Q: What does RPBE on rescaled rev-vdW-DF2 geometries give for the Sc-terminated ScSi(010) surface with one Sc atom at 4.8 Å depth replaced by Ag (lattice parameters c < a < b) (remark: the same calculation in rev-vdW-DF2 missed its lab check on pure metals)?
A: The substitution energy (Ag taken from solid Ag, Sc returned to solid Sc) is 2.40 eV.

Q: What does optB88-vdW//rev-vdW-DF2 give for zinc-assisted abstraction MoI$_{4}$* + Zn* → MoI$_{3}$* + ZnI* on Mo(110) precovered with 14.3 Zn per nm² (simulation cell of 1.12 nm² in the surface plane) (remark: the same calculation in rev-vdW-DF2 missed its lab check on clean surfaces' barriers; the path's real top is probably higher; only an estimate, as no saddle converged)?
A: The activation barrier from the separately adsorbed reactants is 0.33 eV.

Task: estimate the r2SCAN+rVV10 on rev-vdW-DF2 geometries result for an ordered monolayer of the aminosilane C15H35NOSi (O-H* + R-SiMe2(NMe2) → O-SiMe2R* + HNMe2, R = 11-hydroxyundecyl) on hexagonal 4H-SiC(0001) with one OH per top-layer Si (remark: not checked against measurements; on the hexagonally stacked one of this polytype's two terraces; a small difference, which magnifies errors).
Answer: reaction energy per added molecule (on going from 2.44 to 3.05 per nm², negative if favourable) -0.9 eV

Task: estimate the r2SCAN+rVV10 result for a Si atom (bonded to N and 3 C) of intact adsorbed SiMe3(NMe2) on bare Cu(100) (coverage 0.99 per nm²).
Answer: bond length Si-N 1.80 Å, shortest bond length Si-C 1.86 Å, longest bond length Si-C 1.88 Å and height above the adsorbate-free surface's top heavy atom 3.5 Å